Calculated properties

With strained cells' stresses (r2SCAN+rVV10), we obtain for MgZn3S4 (P-43m) a longitudinal (P-wave) modulus fed into AMSET of 115 GPa.